Calculated properties

| crystal | case | functional | remark | initial-state Zn 1s core-level binding energy shift relative to the Zn average in the defect-free film [eV] | initial-state contribution to the Zn 1s binding energy shift, referenced to the same atom with no defect present [eV] |
|---|---|---|---|---|---|
| a-In–Ga–Zn–O with cation ratio In:Ga:Zn = 3:2:1 | Zn atom (bonded to 5 O; 3.91 Å from the defect) at an O vacancy holding one H (charge -1; as H on metal; the missing O was bonded to 2 In, 1 Ga and 1 Zn; nearest metals Zn at 1.8 Å, Ga at 2.0 Å, In at 2.2 Å, In at 2.6 Å and In at 3.3 Å) | r2SCAN | not checked against measurements; a learned potential made the glass; it may ionize in a larger cell; metals trap two of the electrons, and in HSE06 such forms are almost never as stable as charge +1; includes a lasting rearrangement of the glass; without the cell's charged background, about 0.2 eV higher per unit of positive charge; with the core hole its sign may differ | -0.27 | 0.07 |
| amorphous Ga-Zn-O with Ga:Zn = 5:1 | Zn atom (bonded to 4 O; 2.64 Å from the defect) at interstitial H (charge +1; as a hydroxyl; nearest metals Ga at 2.3 Å, Ga at 2.4 Å, Ga at 2.6 Å, Zn at 2.6 Å and Ga at 3.1 Å) | r2SCAN | not checked against measurements; a learned potential made the glass; without the cell's charged background, about 0.2 eV higher per unit of positive charge; with the core hole its sign may differ | 0.64 | 0.24 |
| amorphous Ga-Zn-O with Ga:Zn = 2:1 | Zn atom (neighbours O at 1.95, 1.96 and 2.10 Å; H at 1.64 Å; nearest metal Ga at 2.91 Å; 1.64 Å from the defect) at an O vacancy holding one H (charge +1; as H on metal; the missing O was bonded to 2 Ga and 1 Zn; nearest metals Ga at 1.6 Å, Zn at 1.9 Å, Ga at 2.1 Å, Zn at 3.4 Å and Zn at 3.7 Å) | r2SCAN | not checked against measurements; a learned potential made the glass; without the cell's charged background, about 0.2 eV higher per unit of positive charge; with the core hole its sign may differ | 0.34 | 0.44 |
| amorphous In-Zn-O with In:Zn = 1:3 | Zn atom (bonded to 4 O; 3.99 Å from the defect) at an O vacancy (charge 0; the missing O was bonded to 2 In and 1 Zn; nearest metals In at 2.0 Å, In at 2.1 Å, Zn at 2.6 Å, Zn at 2.8 Å and Zn at 3.4 Å) | r2SCAN | not checked against measurements; a learned potential made the glass; it may ionize in a larger cell; with the core hole its sign may differ | -0.35 | -0.03 |
| a-In–Ga–Zn–O with cation ratio In:Ga:Zn = 1:1:2 | Zn atom (bonded to 4 O; 3.53 Å from the defect) at an O vacancy holding one H (charge -1; as H on metal; the missing O was bonded to 1 In and 3 Zn; nearest metals Zn at 1.7 Å, In at 1.8 Å, Zn at 2.2 Å, Zn at 2.5 Å and Zn at 3.5 Å) | r2SCAN | not checked against measurements; a learned potential made the glass; it may ionize in a larger cell; metals trap two of the electrons, and in HSE06 such forms are almost never as stable as charge +1; without the cell's charged background, about 0.2 eV higher per unit of positive charge; with the core hole its sign may differ | 0.27 | 0.03 |
| a-In–Ga–Zn–O with cation ratio In:Ga:Zn = 2:1:2 | Zn atom (bonded to 4 O; 3.79 Å from the defect) at an O vacancy (charge 0; the missing O was bonded to 1 In, 1 Ga and 1 Zn; nearest metals Ga at 1.7 Å, Zn at 1.8 Å, Zn at 2.6 Å, In at 2.9 Å and Ga at 3.7 Å) | r2SCAN | not checked against measurements; a learned potential made the glass; with the core hole its sign may differ | -0.07 | 0.04 |
| amorphous Ga-Zn oxide (Ga:Zn = 1:2) | Zn atom (bonded to 4 O; 2.98 Å from the defect) at interstitial H (charge -1; as H on metal; nearest metals Zn at 1.7 Å, Ga at 1.8 Å, Ga at 2.7 Å, Zn at 2.8 Å and Zn at 3.0 Å) | r2SCAN | not checked against measurements; a learned potential made the glass; usually not the lowest form at this charge; includes a lasting rearrangement of the glass; without the cell's charged background, about 0.2 eV higher per unit of positive charge; with the core hole its sign may differ | 0.01 | 0.12 |
| amorphous In-Zn-O with In:Zn = 1:5 | Zn atom (bonded to 4 O; 2.64 Å from the defect) at an O vacancy with one H 2.3 Å away (charge -1; as H on metal; the missing O was bonded to 1 In and 4 Zn; the metals nearest to the vacant site are Zn at 1.5 Å, Zn at 1.7 Å, Zn at 2.0 Å, Zn at 2.4 Å and In at 2.4 Å) | r2SCAN | not checked against measurements; a learned potential made the glass; it may ionize in a larger cell; metals trap two of the electrons, and in HSE06 such forms are almost never as stable as charge +1; without the cell's charged background, about 0.2 eV higher per unit of positive charge; with the core hole its sign may differ | -0.02 | -0.06 |
| a-In–Ga–Zn–O with cation ratio In:Ga:Zn = 2:1:3 | Zn atom (bonded to 4 O; 3.26 Å from the defect) at interstitial H (charge +1; as a hydroxyl; nearest metals Zn at 2.4 Å, Ga at 2.4 Å, In at 2.4 Å, Zn at 2.6 Å and In at 2.7 Å) | r2SCAN | not checked against measurements; a learned potential made the glass; includes a lasting rearrangement of the glass; without the cell's charged background, about 0.2 eV higher per unit of positive charge; with the core hole its sign may differ | -0.30 | 0.05 |
| a-In–Ga–Zn–O with cation ratio In:Ga:Zn = 1:3:6 | Zn atom (bonded to 4 O; 3.27 Å from the defect) at an O vacancy with one H 3.7 Å away (charge -1; as H on metal; the missing O was bonded to 1 Ga and 3 Zn; the metals nearest to the vacant site are Ga at 1.3 Å, Ga at 1.7 Å, Zn at 2.3 Å, Zn at 3.3 Å and Zn at 3.4 Å) | r2SCAN | not checked against measurements; a learned potential made the glass; metals trap two of the electrons, and in HSE06 such forms are almost never as stable as charge +1; without the cell's charged background, about 0.2 eV higher per unit of positive charge; with the core hole its sign may differ | 0.36 | -0.34 |
| amorphous Ga-Zn oxide (Ga:Zn = 1:1) | Zn atom (bonded to 3 O and 1 H; to 4 O without the defect; 1.72 Å from the defect) at interstitial H (charge -1; as H on metal; nearest metals Zn at 1.7 Å, Zn at 1.7 Å, Zn at 3.2 Å, Ga at 3.3 Å and Ga at 3.3 Å) | r2SCAN | not checked against measurements; a learned potential made the glass; usually not the lowest form at this charge; without the cell's charged background, about 0.2 eV higher per unit of positive charge; with the core hole its sign may differ | -0.27 | 0.09 |
| a-In–Ga–Zn–O with cation ratio In:Ga:Zn = 1:3:2 | Zn atom (bonded to 5 O; 3.56 Å from the defect) at interstitial H (charge -1; as H on metal; nearest metals Zn at 1.7 Å, Zn at 1.7 Å, Ga at 2.6 Å, Ga at 3.0 Å and Zn at 3.6 Å) | r2SCAN | not checked against measurements; a learned potential made the glass; usually not the lowest form at this charge; without the cell's charged background, about 0.2 eV higher per unit of positive charge; with the core hole its sign may differ | -0.31 | 0.01 |
| amorphous In-Zn-O with In:Zn = 1:2 | Zn atom (neighbours O at 1.93, 1.94 and 1.95 Å; H at 1.65 Å; nearest metal In at 2.91 Å; 1.65 Å from the defect) at an O vacancy holding two H (charge +2; as one H on metal and a hydroxyl; the missing O was bonded to 2 In and 1 Zn; nearest metals Zn at 1.9 Å, In at 2.0 Å, In at 2.0 Å, In at 3.2 Å and Zn at 3.9 Å) | r2SCAN | not checked against measurements; a learned potential made the glass; without the cell's charged background, about 0.2 eV higher per unit of positive charge; with the core hole its sign may differ | 0.70 | 1.14 |
| amorphous Ga-Zn-O with Ga:Zn = 1:5 | Zn atom (bonded to 4 O; 2.43 Å from the defect) at an O vacancy holding two H (charge +2; as one H on metal and a hydroxyl; the missing O was bonded to 1 Ga and 3 Zn; nearest metals Ga at 1.7 Å, Zn at 2.1 Å, Zn at 2.1 Å, Zn at 2.3 Å and Zn at 3.4 Å) | r2SCAN | not checked against measurements; a learned potential made the glass; without the cell's charged background, about 0.2 eV higher per unit of positive charge; with the core hole its sign may differ | -0.33 | -0.02 |
| amorphous In-Zn oxide (In:Zn = 1:1) | Zn atom (bonded to 4 O; 3.83 Å from the defect) at interstitial H (charge +1; as a hydroxyl; nearest metals In at 2.6 Å, In at 2.6 Å, In at 2.8 Å, Zn at 2.9 Å and Zn at 3.1 Å) | r2SCAN | not checked against measurements; a learned potential made the glass; without the cell's charged background, about 0.2 eV higher per unit of positive charge; with the core hole its sign may differ | 0.08 | -0.10 |
| amorphous In-Zn-O with In:Zn = 5:1 | Zn atom (bonded to 5 O; to 4 O without the defect; 3.47 Å from the defect) at interstitial H (charge -1; as a hydroxyl; nearest metals In at 2.6 Å, In at 2.7 Å, In at 2.7 Å, In at 3.0 Å and In at 3.1 Å) | r2SCAN | not checked against measurements; a learned potential made the glass; it may ionize in a larger cell; metals trap two of the electrons, and in HSE06 such forms are almost never as stable as charge +1; includes a lasting rearrangement of the glass; without the cell's charged background, about 0.2 eV higher per unit of positive charge; with the core hole its sign may differ | 0.09 | -0.45 |